DFT results

Compound & Space group & Case & Functional & Remark & Formation enthalpy [eV] \\
\hline
CaYAgIn & F-43m & neutral Ag vacancy, 32-atom cell, from the pure elements & PBEsol & - & 1.18 \\
CaPt$_{2}$AlSi & P4/nmm & neutral platinum monovacancy (4-fold site), relative to the pure elements, supercell of 30 atoms & r²SCAN+SOC & doubtful: it includes the strain energy of another functional's geometry & 1.83 \\
Ba$_{2}$SrAg$_{2}$ & P4/mbm & neutral barium antisite on the strontium site, relative to the pure elements, supercell of 30 atoms & r²SCAN+SOC & doubtful: it includes the strain energy of another functional's geometry & 0.06 \\
TaNbRu$_{4}$Rh$_{2}$ & Pmm2 & neutral ruthenium monovacancy (site 4 of 4), relative to the pure elements, supercell of 32 atoms & PBEsol & - & 2.35 \\